a-InGaZnO4 at a low density of 4.75 g/cm³, O atom (bonded to 2 In and 1 Ga; 2.83 Å from the defect) at an O vacancy holding one H (charge +1; as H on metal; the missing O was bonded to 2 Ga and 1 Zn; nearest metals Ga at 1.7 Å, Ga at 1.9 Å, Zn at 2.3 Å, Ga at 3.6 Å and In at 3.8 Å); HSE06 on r²SCAN geometries (remark: such values missed their lab check; a learned potential made the glass); C_Q (e²qQ/h) of ¹⁷O 5.41 MHz